Computed values

Within vdW-DF-cx, the (11-20) face of AlB2-type molybdenum diboride (9.1 Å thick film) is found to have a near-Fermi-level density of states (DOS, window half-width ≈ 0.2 eV) of 0.500 states/eV per atom. The (100) face of As2In2MoW in C2/m, no. 12 (9.3 Å thick film) was studied in DFT (PBEsol), where its near-Fermi-level density of states (DOS, window half-width ≈ 0.2 eV) equals 0.741 states/eV per atom. Within DFT (PBE), LaP2Ru2 in I4/mmm, no. 139 is found to have a near-Fermi-level density of states (DOS, window half-width ≈ 0.2 eV) of 0.541 states/eV per atom. The (0001) surface of δ-Ni2Al3 in P-3m1 (19.7 Å film) was studied in DFT (PBE), where its near-Fermi-level density of states (DOS, window half-width ≈ 0.2 eV) equals 0.262 states/eV per atom. The (110) face of Al2CuNi in P4/mmm, no. 123 (4.1 Å thick film) was studied in optB86b-vdW, where its near-Fermi-level density of states (DOS, window half-width ≈ 0.2 eV) equals 0.361 states/eV per atom. Fe4Co in C2/c was studied in DFT (PBEsol), where its near-Fermi-level density of states (DOS, window half-width ≈ 0.2 eV) equals 1.304 states/eV per atom. The (10-10) surface of NiAs-type PtSn in P63/mmc (10.7 Å film) was studied in DFT (PBEsol), where its near-Fermi-level density of states (DOS, window half-width ≈ 0.2 eV) equals 0.423 states/eV per atom. Within DFT-LDA, the (001) face of FeB (iron monoboride) in Pnma, no. 62 (7.9 Å thick film) (remark: doubtful) is found to have a near-Fermi-level density of states (DOS, window half-width ≈ 0.2 eV) of 0.705 states/eV per atom. Within DFT (PBE), a sheet of Janus PtSSe in P3m1 (4 layers) (remark: doubtful) is found to have a near-Fermi-level density of states (DOS, window half-width ≈ 0.2 eV) of 0.147 states/eV per atom. Within DFT (PBE), the (010) face of Fe2Mn in Cmmm, no. 65 (6.0 Å thick film) (remark: doubtful) is found to have a near-Fermi-level density of states (DOS, window half-width ≈ 0.2 eV) of 1.345 states/eV per atom, a DOS spin polarization near E_F of -16.20 % and a largest atomic spin magnetic moment of 2.654 Bohr magnetons. The (110) surface of CuSn4 in Ccce (5.6 Å film) was studied in DFT (PBE), where its near-Fermi-level density of states (DOS, window half-width ≈ 0.2 eV) equals 0.411 states/eV per atom. Within DFT (PBE), the (110) face of HfN2Zr in P4/mmm, no. 123 (9.1 Å thick film) is found to have a near-Fermi-level density of states (DOS, window half-width ≈ 0.2 eV) of 0.424 states/eV per atom. The (11-20) surface of TaGe2Sb in R3m (5.5 Å film) was studied in r2SCAN meta-GGA, where its near-Fermi-level density of states (DOS, window half-width ≈ 0.2 eV) equals 0.581 states/eV per atom. Within DFT (PBE), a (010)-oriented film of GePt2Si (thickness ≈ 12 Å, indices referred to the ordered cell, Pb substituted for the outermost Ge) is found to have a near-Fermi-level density of states (DOS, window half-width ≈ 0.2 eV) of 0.426 states/eV per atom. The (100) face of PbSn in Pmma, no. 51 (11.8 Å thick film) was studied in PBE+SOC, where its near-Fermi-level density of states (DOS, window half-width ≈ 0.2 eV) equals 0.356 states/eV per atom. A nanosheet of CuO2Sn in P4mm, no. 99 (2L) was studied in DFT-LDA (remark: doubtful), where its near-Fermi-level density of states (DOS, window half-width ≈ 0.2 eV) equals 0.424 states/eV per atom. InGaNAs in P3m1 was studied in DFT (PBE), where its near-Fermi-level density of states (DOS, window half-width ≈ 0.2 eV) equals 0.113 states/eV per atom. Within r2SCAN meta-GGA, the (001) face of Fe2Si (diiron silicide) in I4/mmm, no. 139 (17.6 Å thick film) is found to have a near-Fermi-level density of states (DOS, window half-width ≈ 0.2 eV) of 0.713 states/eV per atom, a DOS spin polarization near E_F of -37.11 % and a largest atomic spin magnetic moment of 2.570 Bohr magnetons. Within DFT (PBEsol), the (010) face of Li2CuO2 (lithium cuprate) in Immm, no. 71 (3.7 Å thick film) is found to have a near-Fermi-level density of states (DOS, window half-width ≈ 0.2 eV) of 0.694 states/eV per atom. Within DFT (PBE), BaCuP in P63/mmc is found to have a near-Fermi-level density of states (DOS, window half-width ≈ 0.2 eV) of 0.157 states/eV per atom. Within vdW-DF-cx, the (110) face of Al2NiRu in P4/mmm, no. 123 (8.5 Å thick film) is found to have a near-Fermi-level density of states (DOS, window half-width ≈ 0.2 eV) of 0.540 states/eV per atom. Within r2SCAN meta-GGA, a (110)-oriented film of AlCuNi (≈12 Å thick, Al → In substitution at the outermost Al sites) is found to have a near-Fermi-level density of states (DOS, window half-width ≈ 0.2 eV) of 0.447 states/eV per atom. B2CoW2 in Immm, no. 71 was studied in DFT-LDA, where its near-Fermi-level density of states (DOS, window half-width ≈ 0.2 eV) equals 0.477 states/eV per atom. The (0001) surface of 4H-Ag in P63/mmc (4.8 Å film) was studied in r2SCAN meta-GGA (remark: doubtful), where its near-Fermi-level density of states (DOS, window half-width ≈ 0.2 eV) equals 0.283 states/eV per atom.